When Rb4Ce3BiS8 (R-3m) is calculated with r²SCAN+rVV10, the electron effective mass in the ab plane is 8.3 m0 and the effective mass of electrons along the crystallographic c axis is 30 m0. When BaRuGaP (P4/nmm, no. 129) is calculated with r²SCAN, the electron occupation of the 5p subshell per barium atom is 6.0, the band center ε_5p − E$_F$ of occupied Ba states is -14.04 eV, the electron occupation of the 4d subshell per ruthenium atom is 7.6, the band center ε_4d − E$_F$ of occupied Ru states is -2.85 eV, the electron occupation of the 4s subshell per gallium atom is 1.4 and the band center ε_4s − E$_F$ of occupied Ga states is -5.61 eV. We ran r²SCAN on Ti$_2$W$_2$Mn (I4/mmm, no. 139) and found that its plasma frequency is 4.90 eV, its r.m.s. Fermi speed is 3.80 ×10⁵ m/s, its product of resistivity and mean free path is 8.46 ×10⁻¹⁶ Ω m², its plasma frequency along the direction where it is lowest is 3.50 eV, its highest plasma frequency ω$_p$ in any direction is 5.47 eV and its electrical resistivity times electron mean free path (ρ·λ) for transport along the best axis is 6.89 ×10⁻¹⁶ Ω m². When YbRu$_3$B$_2$ (P6/mmm, no. 191) is calculated with r²SCAN, the net magnetization is 0.13 T and the Fermi-level spin polarization is -39 %. When Sc$_5$InGa$_6$ (Immm, no. 71) is calculated with r²SCAN, the electron occupation of the 3d subshell per scandium atom is 1.9, the band center ε_3d − E$_F$ of occupied Sc states is -1.76 eV, the electron occupation of the 5s subshell per indium atom is 1.1, the band center ε_5s − E$_F$ of occupied In states is -5.45 eV, the electron occupation of the 5p subshell per indium atom is 1.9 and the band center ε_5p − E$_F$ of occupied In states is -3.96 eV. When Ca$_2$MnPd$_4$As$_3$ (P-4m2, no. 115) is calculated with r²SCAN, the total magnetic moment per atom is 0.00 μ_B/atom. We ran r²SCAN on Tb$_4$PdGa$_{12}$ (Im-3m, no. 229) and found that its electron occupation of the 5d subshell per terbium atom is 2.4, its band center ε_5d − E$_F$ of occupied Tb states is -2.77 eV, its electron occupation of the 4d subshell per palladium atom is 9.2, its band center ε_4d − E$_F$ of occupied Pd states is -3.92 eV, its electron occupation of the 4s subshell per gallium atom is 1.1 and its band center ε_4s − E$_F$ of occupied Ga states is -6.41 eV. When Ca2Pt6SiB (R-3m) is calculated with r²SCAN, the plasma frequency is 3.56 eV, the r.m.s. Fermi speed is 6.31 ×10⁵ m/s, the product of resistivity and mean free path is 26.0 ×10⁻¹⁶ Ω m², the plasma frequency along the direction where it is lowest is 3.43 eV, the highest plasma frequency ω$_p$ in any direction is 3.83 eV and the electrical resistivity times electron mean free path (ρ·λ) for transport along the best axis is 24.9 ×10⁻¹⁶ Ω m². We ran r²SCAN on Ca$_{10}$Sb$_4$O$_3$ (I4/mmm, no. 139) and found that its ε$_2$ at 3 eV excluding the intraband (Drude) term is 5.9 and its ε$_2$ at 5 eV excluding the intraband (Drude) term is 9.5. When LiUNbO$_6$ (P2$_1$/c, no. 14) is calculated with r²SCAN, the compression modulus is 105 GPa. We ran r²SCAN on TaNb$_2$Au$_2$ (I4/mmm, no. 139) and found that its real permittivity ε′ at 633 nm is 7.8 and its imaginary part of the relative permittivity at 633 nm is 25. We ran r²SCAN on hexagonal close-packed Pb and found that its absorption cross section per unit volume of a small sphere in water from 400 to 700 nm is 8.9 μm²/μm³ and its absorption cross section per unit volume of a small sphere in water from 700 to 1350 nm is 2.9 μm²/μm³. When Rb$_2$VO(P$_2$O$_7$) (Pnma, no. 62) is calculated with r²SCAN+U, the mean Bader atomic volume of rubidium is 27.7 Å3, the mean Bader atomic volume of vanadium is 8.2 Å3, the mean Bader atomic volume of phosphorus is 2.9 Å3 and the mean Bader atomic volume of oxygen is 17.7 Å3. We ran r²SCAN+rVV10 on K2PaS3 (C2/m) and found that its calculated energy band gap is 0.86 eV. When Rb2PbCr2O8 (R-3m) is calculated with r²SCAN, the Cr-site V$_{zz}$ is 0.72 ×10²¹ V/m², the η$_Q$(Cr) is 0.00, the size of the Cr NMR quadrupolar coupling C$_Q$ is 2.61 MHz and the Cr NQR frequency ν$_{NQR}$ (highest line) is 1.30 MHz. We ran r²SCAN+rVV10 on TaNiS3 (P21/m) and found that its ε$_2$ at 3 eV excluding the intraband (Drude) term is 8.0 and its ε$_2$ at 5 eV excluding the intraband (Drude) term is 6.0.